{"compound": "bare Ir(111)", "system": "surface Ir atom (bonded to 9 Ir, and to F of the adsorbate; level with the adsorbate-free surface's top heavy atom; one of 2 alike) beside the adsorbed product of the step WF5* → WF4* + F* (earlier: WF6 dissociates at its bond to F), coverage 0.98 per nm²", "method": "r²SCAN on r²SCAN+rVV10 geometries", "remark": "the product may have lower forms", "net Bader charge of the iridium atom in the ground state [e]": 0.32, "q_Bader(Ir) with the core hole (hole charge included) [e]": 0.13}